{"compound": "InPt4MgSc2", "space_group": "P4/mmm", "method": "DFT (r2SCAN)", "calculated E_gap [eV]": 0.00}
{"compound": "Sc2ZrN2", "space_group": "R-3m", "method": "DFT (r2SCAN)", "density of states at the Fermi level [per eV per atom]": 0.23}
{"compound": "CoNb2S4", "space_group": "Pnnm", "method": "DFT (r2SCAN)", "principal component of the electric field gradient at the cobalt site [×10²¹ V/m²]": 4.02, "EFG asymmetry parameter η at the Co site": 0.19, "magnitude of e²qQ/h at the Co site [MHz]": 40.8, "highest NQR transition frequency for Co [MHz]": 8.72, "principal component of the electric field gradient at the niobium site [×10²¹ V/m²]": -3.36, "EFG asymmetry parameter η at the Nb site": 0.11}
{"compound": "InZnCu2Se4", "space_group": "I-42m", "method": "DFT (r2SCAN)", "ε″ (interband, 3 eV)": 3.1, "ε″ (interband, 5 eV)": 10}
{"compound": "Ta6Mo5Ni", "space_group": "Immm", "method": "DFT (r2SCAN)", "N_5d(E_F) of Ta in states/(eV·Ta atom)": 0.36, "N_4d(E_F) of Mo in states/(eV·Mo atom)": 0.55, "N_3d(E_F) of Ni in states/(eV·Ni atom)": 0.57}
{"compound": "GaPd14Rh", "space_group": "Amm2", "method": "DFT (r2SCAN)", "principal component of the electric field gradient at the rhodium site [×10²¹ V/m²]": 3.58, "EFG asymmetry parameter η at the Rh site": 0.73, "principal component of the electric field gradient at the gallium site [×10²¹ V/m²]": 1.47, "EFG asymmetry parameter η at the Ga site": 0.13, "magnitude of e²qQ/h at the Ga site [MHz]": 6.06, "highest NQR transition frequency for Ga [MHz]": 3.04}
{"compound": "RhNb3", "space_group": "Pm-3n", "method": "DFT (r2SCAN)", "bulk modulus B_0 [GPa]": 213}
{"compound": "VNiZn2", "space_group": "P4mm", "method": "DFT (r2SCAN)", "ρ × λ (worst axis) [×10⁻¹⁶ Ω m²]": 25.2}